compound; system; method; remark; result
gas-phase ion-pair process e⁻ + Mo(CO)(PF3) → Mo(CO)⁺ + PF3⁻ + e⁻; -; CCSD(T)//ωB97X-D3(BJ); "not checked against measurements; some of this molecule's thresholds have a large triples correction; a ground state's spin is unsure"; 0 K thermochemical threshold energy 8.32 eV
gaseous AgF2; name: silver difluoride; ωB97X-D3(BJ); -; "Ag–F distance (center to ligand) 1.906 Å; F–Ag–F angle 180 °"